DFT results

compound; case; theory; remark; result
the reaction RhCl(PF3)2* + BH2* → Rh(PF3)2* + BH2Cl* on Rh(211); -; harmonic transition-state theory on r2SCAN+rVV10//rev-vdW-DF2; "the same calculation in rev-vdW-DF2 missed its lab check on barriers; a bond is so stretched that an adsorbate may be little more than its pieces; the barrier may be far too high, as the path may not begin at the reactant's lowest pose; the path may not begin at the reactant's pose; no saddle, as the path falls straight to the products; the slab's lower magnetic state isn't used"; "log10 of the forward rate constant in site⁻¹ s⁻¹ at 200 °C and unit coverages 2.3; log10 of the forward rate constant in site⁻¹ s⁻¹ at 300 °C and unit coverages 3.9; log10 of the forward rate constant in site⁻¹ s⁻¹ at 400 °C and unit coverages 5.1"
reaction MoH2Cp2* → MoH2(Cp)* + (Cp)* on Si-terminated tetragonal MoSi2(112) precovered with 3.0 (Cp) per nm²; surface cell area 1.65 nm²; harmonic transition-state theory on r2SCAN+rVV10//rev-vdW-DF2; "the same calculation in rev-vdW-DF2 missed its lab check on clean surfaces' barriers; the saddle has no imaginary mode on a rigid slab; the search may have missed a lower arrangement of the layer; a lower path may have been missed; DFT didn't follow the whole path; may be too fast, as any rise to the separated fragments isn't counted"; "base-10 logarithm of the forward reaction rate constant in s⁻¹ at 200 °C -6.6; base-10 logarithm of the forward reaction rate constant in s⁻¹ at 300 °C -3.0; base-10 logarithm of the forward reaction rate constant in s⁻¹ at 400 °C -0.4; log10 of the probability of reaction per impinging gas molecule at 300 °C, provided the layer does not block it -12.1"
Ni(CH2CHCH2)2* → Ni(CH2CHCH2)(CH2CHCH)* + H* on I-precovered Ni/Si-terminated NiSi(111) (5.2 I/nm²); surface cell area 1.16 nm²; harmonic transition-state theory on optB88-vdW//rev-vdW-DF2; "the same calculation in rev-vdW-DF2 missed its lab check on clean surfaces' barriers; the layer rearranges into a higher form than its reference, and a lower one may exist; may be too fast, as any rise to the separated fragments isn't counted"; "base-10 logarithm of the forward reaction rate constant in s⁻¹ at 200 °C 4.0; base-10 logarithm of the forward reaction rate constant in s⁻¹ at 300 °C 5.7; base-10 logarithm of the forward reaction rate constant in s⁻¹ at 400 °C 6.9; log10 of the probability of reaction per impinging gas molecule at 300 °C, provided the layer does not block it -7.5"
elementary step MoBr4* + Si* ⟶ MoBr3* + SiBr* on Si-precovered Mo(110) at 10.7 Si per nm²; surface cell area 1.12 nm²; harmonic transition-state theory on r2SCAN+rVV10//rev-vdW-DF2; "the same calculation in rev-vdW-DF2 missed its lab check on clean surfaces' barriers; an adsorbed state may be short-lived; may be too fast, as any rise to the separated fragments isn't counted"; "log10 of the forward rate constant in site⁻¹ s⁻¹ at 200 °C and unit coverages 8.5; log10 of the forward rate constant in site⁻¹ s⁻¹ at 300 °C and unit coverages 9.2; log10 of the forward rate constant in site⁻¹ s⁻¹ at 400 °C and unit coverages 9.6"
reaction NiCp(NO)* → Ni(NO)* + (Cp)* on Al-terminated NiAl(100); -; harmonic transition-state theory on rev-vdW-DF2; "this method missed its lab check on barriers; an adsorbate's ring lies on the surface, and has nearly left its metal; it probably has a faster way to split; no saddle, and the path may rise further"; "base-10 logarithm of the forward reaction rate constant in s⁻¹ at 200 °C 9.8; base-10 logarithm of the forward reaction rate constant in s⁻¹ at 300 °C 10.3; base-10 logarithm of the forward reaction rate constant in s⁻¹ at 400 °C 10.7"
reaction Ni(dmap)2* → Ni(dmap)* + dmap* on Al-terminated Ni2Al3(10-11); dmap: 1-dimethylamino-2-propoxide; harmonic transition-state theory on r2SCAN+rVV10//rev-vdW-DF2; the same calculation in rev-vdW-DF2 missed its lab check on barriers; "base-10 logarithm of the forward reaction rate constant in s⁻¹ at 200 °C 8.2; base-10 logarithm of the forward reaction rate constant in s⁻¹ at 300 °C 9.1; base-10 logarithm of the forward reaction rate constant in s⁻¹ at 400 °C 9.7; log₁₀(k_−1/s⁻¹), reverse step, per site with θ = 1 for each reacting adsorbate, T = 300 °C 1.1; reactive sticking coefficient at 300 °C (log10) 0.0"
dissociation of adsorbed ZrF3 into ZrF2* and F* on Al-terminated ZrAl3(110) (D0₂₃ structure); -; harmonic transition-state theory on rev-vdW-DF2; this method missed its lab check on barriers; "base-10 logarithm of the forward reaction rate constant in s⁻¹ at 200 °C 5.7; base-10 logarithm of the forward reaction rate constant in s⁻¹ at 300 °C 7.0; base-10 logarithm of the forward reaction rate constant in s⁻¹ at 400 °C 7.9; log₁₀(k_−1/s⁻¹), reverse step, per site with θ = 1 for each reacting adsorbate, T = 300 °C 6.5"
the reaction Ru(CH2CHCHCH2)(PhEt)* → Ru(CH2CHCHCH2)* + PhEt* on Ru(0001) precovered with 5.0 O per nm²; 1.59 nm² cell, PhEt: ethylbenzene; harmonic transition-state theory on r2SCAN+rVV10//rev-vdW-DF2; "the same calculation in rev-vdW-DF2 missed its lab check on clean surfaces' barriers; a pose with a barely broken bond is lower; an adsorbed state may be short-lived; may be too fast, as any rise to the separated fragments isn't counted"; "base-10 logarithm of the forward reaction rate constant in s⁻¹ at 200 °C 10.7; base-10 logarithm of the forward reaction rate constant in s⁻¹ at 300 °C 11.1; base-10 logarithm of the forward reaction rate constant in s⁻¹ at 400 °C 11.4"
dissociation of adsorbed HCOOH into adsorbed HCOO and H on Ir(211) with 1.6 preadsorbed Cp ligands per nm²; surface cell area 1.82 nm²; harmonic transition-state theory on optB88-vdW//rev-vdW-DF2; the same calculation in rev-vdW-DF2 missed its lab check on clean surfaces' barriers; "base-10 logarithm of the forward reaction rate constant in s⁻¹ at 200 °C 12.9; base-10 logarithm of the forward reaction rate constant in s⁻¹ at 300 °C 13.0; base-10 logarithm of the forward reaction rate constant in s⁻¹ at 400 °C 13.0; log₁₀(k_−1/s⁻¹), reverse step, per site with θ = 1 for each reacting adsorbate, T = 300 °C 2.2"
the reaction Al(N(CH3)2)* → Al* + N(CH3)2* on Al/Cu-terminated θ-CuAl2(101); -; harmonic transition-state theory on RPBE//rev-vdW-DF2; -; "base-10 logarithm of the forward reaction rate constant in s⁻¹ at 200 °C 8.8; base-10 logarithm of the forward reaction rate constant in s⁻¹ at 300 °C 9.5; base-10 logarithm of the forward reaction rate constant in s⁻¹ at 400 °C 10.1; log₁₀(k_−1/s⁻¹), reverse step, per site with θ = 1 for each reacting adsorbate, T = 300 °C 9.4"
decomposition of SiH2I2* to SiH2I* + I* on Co/Si-terminated CoSi(100) preloaded with 1.9 (Cp)/nm²; surface cell area 1.56 nm²; harmonic transition-state theory on rev-vdW-DF2; "this method missed its lab check on clean surfaces' barriers; it may split as it lands; the barrier may be too high, as the path starts above the reactants' lowest state"; "base-10 logarithm of the forward reaction rate constant in s⁻¹ at 200 °C 5.6; base-10 logarithm of the forward reaction rate constant in s⁻¹ at 300 °C 6.8; base-10 logarithm of the forward reaction rate constant in s⁻¹ at 400 °C 7.6"
reaction NiCp(NO)* → Ni(cyclo[CCHCHCHCH])(NO)* + H* on Si-terminated NiSi2(111) precovered with 2.6 N(CH3)2 per nm²; surface cell area 1.15 nm²; harmonic transition-state theory on r2SCAN+rVV10//rev-vdW-DF2; "the same calculation in rev-vdW-DF2 missed its lab check on clean surfaces' barriers; the barrier may be too low, as DFT didn't follow the whole path; may be too fast, as any rise to the separated fragments isn't counted"; "base-10 logarithm of the forward reaction rate constant in s⁻¹ at 200 °C -1.3; base-10 logarithm of the forward reaction rate constant in s⁻¹ at 300 °C 1.1; base-10 logarithm of the forward reaction rate constant in s⁻¹ at 400 °C 2.8; log10 of the probability of reaction per impinging gas molecule at 300 °C, provided the layer does not block it -3.5"